Calculated properties

Calculations on FeIr₂ (C2/m) with r²SCAN (remark: not the ground state) yield a unit cell dimension a of 9.850 Å, a cell parameter along the b axis of 2.707 Å, a lattice parameter c of 6.376 Å, a mass per unit volume of 17.84 g/cc, a mean NN distance of 2.646 Å and a cell angle beta (conventional cell) of 105.4 degrees.